ZnAl2SiAs4 (I-42m) was studied in rSCAN, where its cell volume per atom equals 22.2 A^3/atom.
Within MEAM (force field), PtCu8 (I4/mmm) is found to have a cell volume per atom of 12.2 A^3/atom.
TiPt2Al4 (R-3m) was studied in PBEsol, where its cell volume per atom equals 15.6 A^3/atom.
ScPd2In2 (P-3m1) was studied in r2SCAN, where its cell volume per atom equals 20.0 A^3/atom.